Computed values

- TiTe (Fm-3m): SevenNet-0 (machine-learned potential) (remark: not the ground state) formation energy from the elements -0.51 eV atom⁻¹
- MgPb (R-3m): PET-OMAD-S (machine-learned potential) formation energy from the elements -0.07 eV atom⁻¹
- BaEuSi4 (P-3m1): r²SCAN+rVV10 formation energy from the elements -0.51 eV atom⁻¹
- ordered RuGe0.25Si0.75 (R3): PBEsol formation energy from the elements -0.58 eV atom⁻¹